Task: estimate the PBEsol result for Sr2CuPbTe4 [P2/m, #10].
Answer: average DOS within approximately ±0.2 eV of the Fermi level 0.596 states/eV per atom, VRH shear modulus G 17.28 GPa, aggregate Young's modulus Y (VRH) 44.53 GPa, ν_VRH 0.288, longitudinal acoustic velocity (polycrystalline average) 3.067 km s⁻¹ and polycrystalline shear wave velocity 1.673 km s⁻¹

Q: What does v2-sregTM give for cubic perovskite BaFeO3?
A: The average DOS within approximately ±0.2 eV of the Fermi level is 0.227 states/eV per atom, the electron spin polarization in an energy window around E_F is -12.30 % and the maximum local spin moment is 3.049 μ_B.

Q: What does HSE06 give for Au5InSb [P4/mmm, #123] (on the lattice of Pd5InSb)?
A: The average DOS within approximately ±0.2 eV of the Fermi level is 0.275 states/eV per atom.

Q: What does r²SCAN+D3(BJ) give for Ta3Nb4 [I4/mmm, #139] (+1.5% biaxial strain in the (110) plane, other dimensions held)?
A: The average DOS within approximately ±0.2 eV of the Fermi level is 1.446 states/eV per atom, the elastic strain energy is 10.21 meV per atom and the half-trace of the in-plane stress tensor (compression negative) is 5.816 GPa.

Q: What does LDA give for WNi3 [Pm-3n]?
A: The average DOS within approximately ±0.2 eV of the Fermi level is 0.238 states/eV per atom.

Q: What does HSE12s give for Co2AlSi2 [P-3m1] (-0.75% biaxial strain in the (10-10) plane)?
A: The average DOS within approximately ±0.2 eV of the Fermi level is 0.218 states/eV per atom, the elastic strain energy is 1.934 meV per atom and the half-trace of the in-plane stress tensor (compression negative) is -3.582 GPa.

Task: estimate the vdW-DF3-opt2 result for ordered Mg0.6Hg0.4O [C2/m, #12].
Answer: average DOS within approximately ±0.2 eV of the Fermi level 0.128 states/eV per atom

Q: What does vdW-DF3-opt1 give for Hf4InGa [C2/m]?
A: The average DOS within approximately ±0.2 eV of the Fermi level is 0.600 states/eV per atom.